{"formula": "o-ZrO2 (Pca2₁, polar)", "case": "biaxial strain 0% in the (011) film plane, domain-wall-free switching through Pbcm with oxygen anions penetrating the cation planes", "xc": "DFT (PBEsol)", "remark": "the same calculation in r2SCAN+rVV10 missed its lab check; real films switch at far lower fields", "intrinsic coercive field for forward switching, from the steepest slope of the energy path [MV/cm]": 14.7, "intrinsic coercive field for backward switching, from the steepest slope of the energy path [MV/cm]": 14.7}
{"formula": "V", "sg": "Im-3m", "case": "B interstitial, ground-state configuration, B adjacent to 6 V", "xc": "r2SCAN meta-GGA", "remark": "run without spin, though r2SCAN would give the crystal moments; rough, from a coarse k-mesh", "Ω_rel [Å^3]": 8.9}
{"formula": "bilayer of GaSe-type Ga2SeTe (Se-Ga-Ga-Te from the bottom) on ZrSe2 in AbC BccB stacking", "case": "registry given bottom first, anions in caps, strained to a shared lattice constant a", "xc": "rev-vdW-DF2", "remark": "not checked against measurements; rough, as the gap is nearly or fully closed", "Δφ (electrostatic potential in vacuum, above minus below) [mV]": 376.0, "rigid-layer shear mode frequency [cm-1]": 10.7, "rigid-layer breathing mode frequency [cm-1]": 27.0}
{"formula": "perovskite PbTiO3", "case": "(110) film at +2% biaxial strain, space group P1, pseudocubic axes a ≤ b", "xc": "DFT (PBEsol)", "remark": "the same calculation in r2SCAN+rVV10 missed its lab check; the cell is polar, so this may be a frozen ferroelectric's response; r2SCAN+rVV10 missed a lab check of how strain shifts anatase's soft mode", "soft-mode frequency along the a axis [cm-1]": 84, "soft-mode frequency along the b axis [cm-1]": 63, "soft-mode frequency ωs in the c direction [cm-1]": 63, "relative weight of the soft mode in the phonon part of the permittivity (E ∥ a)": 0.56, "b-axis soft-mode contribution normalized to the b-axis ionic dielectric constant": 0.56, "ratio of the soft-mode dielectric strength to the ionic permittivity along c": 0.83}
{"formula": "reactant complex of the gas-phase reaction Ru(cyclo[CHCHCHCHN])(EtCp) + Si(O)(OSiH3)3 → Ru(cyclo[C(CHCH3)CHCHCHCH])(cyclo[CHCHCHCHN]) + Si(OH)(OSiH3)3", "case": "doublet; second reactant: a molecular model of a non-bridging oxygen, which is an Si-O radical; surface modeled: silica", "xc": "PW6B95-D3(BJ)//ωB97X-D3(BJ)", "remark": "not checked against measurements", "H_rel (298 K, separated reactants as zero) [kJ mol⁻¹]": -122.1}
{"formula": "H interstitial in an amorphous In-Sn mixed oxide (In:Sn = 5:1 by moles of metal)", "case": "In–H–In bridge in charge state -1, bonds of 1.78 and 2.24 Å, min. H···O separation 2.53 Å", "xc": "r2SCAN meta-GGA", "remark": "a learned potential made the glass; this method's wavenumbers just missed their lab check", "highest harmonic vibrational frequency of H [cm-1]": 1622, "Bader charge of H [e]": -0.42}
{"formula": "SiH3SiH2 adsorbed on (110)-oriented molybdenum after prior adsorption of 2.3 C₅H₅ groups per nm²", "case": "cell cross-section 1.75 nm^2", "xc": "optB88-vdW//rev-vdW-DF2", "remark": "the same calculation in rev-vdW-DF2 missed its lab check on clean surfaces; an adsorbate has partly split; an adsorbed state may be short-lived; the clean surface's cell may differ in width", "change in adsorbate binding energy from the clean surface (positive = weakened, negative = strengthened) [eV]": -1.23}
{"formula": "bare Ru(0001) surface", "case": "band of the antisymmetric Ru-N stretch of NH2 bonded to two Ru (2 modes per cell) at the reacting site after the step N2H4 → NH2* + NH2* (N2H4 dissociates at its N-N bond), supercell cross-section 1.0 nm²", "xc": "DFT (PBEsol)", "remark": "not checked against measurements; the product may have lower forms", "IR intensity per cell with the field normal to the surface [km/mol]": 0.0}
{"formula": "O vacancy near the SiO2 interface on the polar faces of 4H-SiC (model 3)", "case": "5.6 Å into the amorphous SiO2 from interface 1, the Si face, (0001), of 4H-SiC against SiO2, total charge 0, reaction: Si-Si + H2 → Si-H + H-Si", "xc": "r2SCAN meta-GGA", "remark": "one path at one site in one model; may include a change elsewhere in the stack; not checked against measurements", "EIS − E(site⁰) − E(H2, gas) [eV]": -0.02, "ΔETS vs. neutral site + H2(g) [eV]": 1.91, "energy change from the isolated neutral site and gaseous H2 to the final state [eV]": -1.42}
{"formula": "zircon-type ZrSiO4", "case": "F-on-O substitution adjacent to a F-on-O substitution, charge +1, spin 1/2, about C2 symmetry, nucleus: F with 1 Si at 1.66 Å and 2 Zr at 2.32 to 2.51 Å, part of the defect, 2.32 Å from the atom with the most spin, mean of 2 alike", "xc": "PBEsol on HSE06 geometries", "remark": "this charge is never the stable one", "local spin population from Voronoi analysis [electrons]": 0.035}
{"formula": "CaAu2", "sg": "Imma", "xc": "TASK", "remark": "not checked against measurements", "spin-summed Fermi surface area [Å⁻²]": 18.8, "Fermi velocity averaged over the Fermi surface [×10⁵ m/s]": 9.88, "Fermi-level DOS per atom [states/(eV atom)]": 0.276}
{"formula": "dissociation of adsorbed SiCl2OCH3 to adsorbed CH3O and SiCl2 on Si-terminated HfSi(210) (lattice constants b < c < a)", "xc": "harmonic transition-state theory on r2SCAN+rVV10//rev-vdW-DF2", "remark": "the same calculation in rev-vdW-DF2 missed its lab check on barriers", "log10 kf(200 °C) in s⁻¹": 5.8, "log10 kf(300 °C) in s⁻¹": 7.1, "log10 kf(400 °C) in s⁻¹": 8.1, "log10 kb (s⁻¹ per site, unit coverages) at 300 °C": 8.1}
{"formula": "Si2Cl6 adsorbed on Si-terminated CoSi2(111) precovered with 2.7 ethylcyclopentadienyl (EtCp) per nm²", "case": "cell cross-section 1.49 nm^2", "xc": "rev-vdW-DF2", "remark": "this method missed its lab check on clean surfaces", "Ead (negative = bound) [eV]": -0.43}
{"formula": "GaSb-I", "case": "Zn interstitial, uncharged", "xc": "PBEsol (partly with r2SCAN force constants) + T-matrix and Boltzmann transport", "remark": "the same calculation in r2SCAN missed its lab check; from a small supercell, whose images affect the defect strongly; the host's gap nearly or wholly closes in this functional", "defect concentration nd that lowers κL by 10% at room temperature [cm⁻³]": 4.3e+18, "defect concentration nd that lowers κL by 50% at room temperature [cm⁻³]": 9.7e+19}
{"formula": "atomic H adsorbed on Al-terminated γ-TiAl(110) precovered with 4.4 Al(CH3) per nm²", "case": "cell cross-section 1.37 nm^2", "xc": "optB88-vdW//rev-vdW-DF2", "remark": "the same calculation in rev-vdW-DF2 missed its lab check on clean surfaces", "reaction energy of formation from gaseous H2 [eV]": 0.02, "change in adsorbate binding energy from the clean surface (positive = weakened, negative = strengthened) [eV]": 0.57}
{"formula": "AlN", "sg": "P6_3mc", "case": "cleavage along a (10-10) plane doped with Zn at Al sites, B4 structure, planar density of zinc atoms 1.62/nm², equivalent to 1 in 4 primitive cells of the plane, zero net cell charge, atomic layers 1.79 Å apart at the cleavage plane, each half ending in Al and N", "xc": "r2SCAN meta-GGA", "remark": "on a k-mesh that may miss the band edges", "calculated bandgap after rigid cleavage with the two halves far apart [eV]": 0.54}
{"formula": "intermediate in the aqueous cleavage of the Sn-O bond of Sn(CH3)2(OH)-OSn(OH)2CH3 (a cluster model of a tin-oxo resist) by F⁻", "case": "3 further explicit waters, etchant at 1 mol/L, a path on which the metal first binds the new group; at this point: with the bond whole and a new group other than water on the metal", "xc": "ωB97M-V/SMD//B3LYP-D4", "Wiberg index of the scissile Sn–O bond to the leaving group": 0.32, "net atomic charge of the tin centre from intrinsic atomic orbitals [e]": 1.77, "IAO charge q(O) of the leaving atom [e]": -0.90, "WBI of the newly formed Sn–F bond": 0.38}
{"formula": "otherwise adsorbate-free Si(001)(2×1)", "case": "band of the symmetric Si-H stretch of SiH2 bonded to two Ge (one mode per cell) at the reacting site before the step SiH2* → SiH* + H* (bridging neighbouring atoms of two dimers in one row (Ge and Ge)), supercell cross-section 2.4 nm²", "xc": "r2SCAN+rVV10", "harmonic vibrational frequency [cm-1]": 2159, "0→1 transition wavenumber (Morse oscillator estimate) [cm-1]": 2079, "harmonic wavenumber with deuterium substituted for hydrogen [cm-1]": 1544}
{"formula": "amorphous indium gallium oxide with an atomic In:Ga ratio of 1:1", "case": "108 O atoms, defect-free quenched configuration #8", "xc": "r2SCAN meta-GGA", "remark": "not checked against measurements; a learned potential made the glass", "average initial-state O 1s binding energy shift of the 6 atoms coordinated by 3 Ga, relative to the average over all O atoms [eV]": 0.46, "mean initial-state 1s binding energy of the 31 O atoms bound to 2 In and 1 Ga minus that of all O atoms [eV]": -0.19, "mean initial-state 1s binding energy of the 14 O atoms bound to 2 In and 2 Ga minus that of all O atoms [eV]": 0.22, "average initial-state O 1s binding energy shift of the 5 atoms coordinated by 3 In, relative to the average over all O atoms [eV]": -0.29, "mean initial-state 1s binding energy of the 16 O atoms bound to 3 In and 1 Ga minus that of all O atoms [eV]": 0.04, "average initial-state O 1s binding energy shift of the 4 atoms coordinated by 4 In, relative to the average over all O atoms [eV]": 0.10}
{"formula": "aqueous conversion of [Zr(C9H6NO)(OH)(H2O)4]²⁺ (distorted pentagonal bipyramidal, singlet, ligand bound by 1 phenolic O and 1 ring N) to [Zr(C9H7NO)(OH)2(H2O)3]²⁺ (octahedral, singlet, ligand bound by 1 phenolic O, protonated at ring N)", "case": "balanced by liquid water; ligand, in any protonation state: 8-hydroxyquinolinate", "xc": "ωB97M-V/SMD//B3LYP-D4 with no outer waters", "remark": "not checked against measurements", "change in standard Gibbs free energy at 25 °C [kJ mol⁻¹]": 2.6}
{"formula": "wurtzite GaN", "sg": "P6_3mc", "case": "P-on-N substitution adjacent to the N self-interstitial, charge +1, C1 symmetry, local vibrational mode: the highest of 6 found about its light atoms", "xc": "RPBE at r2SCAN's lattice", "harmonic frequency [cm-1]": 781}
{"formula": "Ti", "sg": "P6_3/mmc", "case": "Pb substituting for Ti at the I2 intrinsic stacking fault on (0001)", "xc": "r2SCAN meta-GGA", "remark": "not checked against measurements; this method probably overstates the magnetism", "segregation energy at the site closest to the fault plane (negative = bound) [eV]": -0.533}
{"formula": "TaB2", "sg": "P6/mmm", "case": "vacancy-mediated migration of Nb, substitutional on the Ta site, paired with V_Ta", "xc": "optB86b-vdW on r2SCAN geometries", "remark": "not checked against measurements; activation energies built on it missed their lab check", "Em in the (001) plane [eV]": 6.09, "upper bound on the migration barrier for three-dimensional diffusion [eV]": 8.27, "maximum saddle-point energy of the dopant-moving jumps, with the lowest dopant–vacancy pair as zero [eV]": 5.92}
{"formula": "hydroxylated hexagonal La2O3(0001), with 10.0 OH per nm²", "case": "surface O atom (bonded to O and 5 La; 3.5 Å below the adsorbate-free surface's top heavy atom) beside reacted ClF3 (split into ClF2 (on La) and F (on La)), coverage 0.83 per nm²", "xc": "r2SCAN+rVV10", "remark": "one of several forms of this termination; the surface is metastable, as it has a lower form; other products may be lower", "O–O bond length [Å]": 1.46, "shortest O–La bond [Å]": 2.46, "maximum bond distance r_max(O–La) [Å]": 2.88}
{"formula": "a single Mg adatom on monolayer MoSe2", "case": "unreacted with the surface", "xc": "HSE06+D3(BJ)//r2SCAN+rVV10", "remark": "the same calculation in r2SCAN+rVV10 missed its lab check", "energy gain on adsorption of an isolated atom, E(slab) + E(free atom) − E(adatom/slab) [eV]": 0.50}
{"formula": "pristine Al(111)", "case": "O atom (in CO; bonded to C; O-C 1.21 Å) of the adsorbed product of the step Co(C5H5)(CO)* → Co(C5H5)* + CO* (earlier: CoCp(CO)2 dissociates at its bond to CO), adsorbed at a surface density of 0.91 × 10¹⁴ per cm²", "xc": "PBEsol ΔSCF on r2SCAN+rVV10 geometries", "remark": "not checked against measurements; the product may have lower forms", "EB(O 1s) plus adsorbate-free surface work function, minus EB of O bonded to C in gaseous CoCp(CO)2 [eV]": -4.63}
{"formula": "first transition state in the aqueous cleavage of the Si-C bond of Si(OH)3-CH3 (a cluster model of a low-k organosilicate) by F⁻", "case": "1 further explicit water, etchant at 1 mol/L, associative path; at this point: Si-F forms", "xc": "B3LYP-D4/C-PCM", "Si-C bond distance (bond to the leaving group) [Å]": 1.863, "unsigned wavenumber of the imaginary mode [cm-1]": 155, "bond-forming Si–F distance [Å]": 2.177, "angle between the forming bond and the leaving-group bond [degrees]": 85}
{"formula": "amorphous gallium zinc oxide with an atomic Ga:Zn ratio of 2:1", "case": "O atom (bonded to 2 Ga and 1 Zn at 1.83 to 1.98 Å) (the lower in coupling of 2 such), defect-free quenched configuration #8", "xc": "r2SCAN with semicore states", "remark": "such values missed their lab check; a learned potential made the glass; the sign means little, as η is near 1", "electric quadrupole coupling constant C_Q of the O-17 nucleus [MHz]": -5.67}
{"formula": "low quartz (SiO2)", "case": "Al-on-Si substitution adjacent to a Hf-on-Si substitution, charge 0, spin 1/2, about C1 symmetry, nucleus: O with 1 Si at 1.62 Å and 1 Al at 1.73 Å, 2.38 Å from the atom with the most spin", "xc": "HSE06 hybrid DFT", "remark": "HSE06, which gave the structure, may spread the hole too far", "a_iso(¹⁷O) [MHz]": -36.8, "¹⁷O anisotropic hfi parameter (A∥ − a)/2 [MHz]": -45.6, "oxygen-17 quadrupole coupling constant (QCC) [MHz]": 3.91, "EFG asymmetry (Vxx − Vyy)/Vzz": 0.71, "local spin population from Voronoi analysis [electrons]": 0.271, "l = 0 projected spin population in the atom's PAW sphere [electrons]": 0.007}
{"formula": "formation of [Ce(C4H5NO4)(H2O)6]⁺ from [Ce(H2O)8]³⁺ and C4H5NO4²⁻ in aqueous solution with release of 2 H2O", "case": "ligand, in any protonation state: iminodiacetate", "xc": "LC-ωPBE-D3(BJ)/SMD//B3LYP-D4 with no outer waters", "remark": "the same calculation in ωB97M-V/SMD missed its lab check; the method's mean absolute error on like measurements is 10.4 log units; a structure keeps a stray imaginary mode", "log10 of the stability constant at 25 °C": 17.3}
{"formula": "TaN", "sg": "P-6m2", "case": "vacancy-mediated migration of Sb, substitutional on the Ta site, paired with a Ta vacancy, chemical potentials limited by the elemental phases or spontaneous vacancy formation, competing compounds neglected", "xc": "r2SCAN meta-GGA", "remark": "this method missed its lab check; diffusion in real samples may be far faster", "Ea for diffusion, equilibrium cv, Ta-rich [eV]": 6.94, "Ea for diffusion, equilibrium cv, N-rich [eV]": 4.28}
{"formula": "WO3 with an amorphous structure", "case": "reaction W-O + HF → W-F + H-O of one molecule with one W-O bond, at one 1.71 Å bond picked for a low transition state, with the attacked W bonded to 5 O, and the leaving O to 1 W", "xc": "r2SCAN+rVV10", "remark": "a learned potential made the glass; its cells are open ones, with large voids; the attacked bond doesn't fully break; a higher saddle may lie on the way", "calculated zone-center band gap of the transition-state supercell [eV]": 2.64}